Simulation summary

Formula; Space group; System; Method; Remark; Result
Pb4SnS2Te3; C2/m; +0.5% biaxial strain in the (001) plane; PBEsol; -; "energy relative to the unstrained cell 0.432 meV/atom; mean in-plane stress, positive in tension 0.486 GPa"
CdMg2ZnTe4; P-42m; -1% uniaxial strain along [100]; CHGNet 0.3.0+D3(BJ) (machine-learned potential); -; "energy relative to the unstrained cell 0.073 meV/atom; uniaxial stress, positive in tension -0.075 GPa"
GeSi2N4; No. 6; under uniaxial strain of -3% in the [001] direction, other dimensions fixed; PBE; doubtful; energy relative to the unstrained cell 11.61 meV/atom
Zn4S3O; P3m1; -2% biaxial strain in the (0001) plane; PBE; doubtful: it includes the strain energy of another functional's geometry; energy relative to the unstrained cell 18.17 meV/atom
In4O4SSe; No. 47; under biaxial strain of -1% in the (001) plane; PBEsol; -; "energy relative to the unstrained cell 2.358 meV/atom; mean in-plane stress, positive in tension -2.014 GPa"
MoTiNa2O6; No. 146; under biaxial strain of -1.5% in the (0001) plane; PBEsol; -; "energy relative to the unstrained cell 4.419 meV/atom; mean in-plane stress, positive in tension -4.059 GPa"
silicon dioxide (SiO2); No. 5; [010] axis strained uniaxially by -3%; non-SCC DFTB (tight binding); -; "energy relative to the unstrained cell 3.441 meV/atom; uniaxial stress, positive in tension -2.203 GPa"
Hg4SSe3; No. 156; under biaxial strain of -2.4% in the (0001) plane; r2SCAN; -; "energy relative to the unstrained cell 8.582 meV/atom; mean in-plane stress, positive in tension -1.955 GPa"
anatase (titania); -; under biaxial strain of -1.5% in the (001) plane; PBEsol; -; "energy relative to the unstrained cell 4.514 meV/atom; mean in-plane stress, positive in tension -4.086 GPa"
AlGaAsSb; No. 160; under biaxial strain of -1% in the (0001) plane; PET-MAD-S 1.6+D3(BJ) (machine-learned potential); -; "energy relative to the unstrained cell 2.210 meV/atom; mean in-plane stress, positive in tension -1.401 GPa"
NiFeSi2; No. 4; [100] axis strained uniaxially by +3%; PBE; -; "energy relative to the unstrained cell 7.663 meV/atom; uniaxial stress, positive in tension 7.195 GPa"
CuSrOS; No. 6; under uniaxial strain of -3% in the [100] direction, other dimensions fixed; MACE-MPA-0 (machine-learned potential); -; "energy relative to the unstrained cell 5.367 meV/atom; uniaxial stress, positive in tension -3.196 GPa"